Simulation summary

DFT-r2SCAN gives P4 Si3 in No. 121 a net magnetic moment of 0.00 μB per atom.
HSE06+D3 predicts that CaCo4(TeO3)4Cl2 in C2/c (remark: the magnetic order is undecided) has a net magnetic moment of 0.00 μB per atom.
DFT-r2SCAN gives Ga2 Nb3 in No. 127 a net magnetic moment of 0.00 μB per atom.
DFT-r2SCAN gives La6 O12 Os1 in No. 148 (remark: the magnetic order is undecided) a net magnetic moment of 0.11 μB per atom.
DFT-r2SCAN gives Co5 Ti1 in No. 65 a net magnetic moment of 1.15 μB per atom.
DFT-r2SCAN gives Ti1 V1 W2 in No. 225 a net magnetic moment of 0.00 μB per atom.
DFT-r2SCAN predicts that Al1 O4 Rb1 Si1 in No. 33 has a net magnetic moment of 0.00 μB per atom.
DFT-r2SCAN predicts that Al3 Fe1 Sc4 in No. 123 (remark: the magnetic order is undecided) has a net magnetic moment of 0.00 μB per atom.
DFT-r2SCAN gives Ca2GeSiN4 in I-42m a net magnetic moment of 0.00 μB per atom.
DFT-r2SCAN gives Ca3Ga3N5 in P-1 a net magnetic moment of 0.00 μB per atom.
DFT-HSE06 gives Ca6VO8 in Fm-3m (remark: the magnetic order is undecided) a net magnetic moment of 0.00 μB per atom.
DFT-r2SCAN predicts that perovskite gadolinium orthogallate has a net magnetic moment of 0.00 μB per atom.
DFT-r2SCAN predicts that Ge1 Mn1 Zr1 in No. 62 has a net magnetic moment of 0.00 μB per atom.
DFT-r2SCAN gives As1 C1 Ti3 in No. 63 a net magnetic moment of 0.00 μB per atom.
r²SCAN+U gives Cu7 Mn11 O24 in No. 1 a net magnetic moment of 0.86 μB per atom.
r²SCAN+rVV10 predicts that Ag3TaS4 in P-43m has a net magnetic moment of 0.00 μB per atom.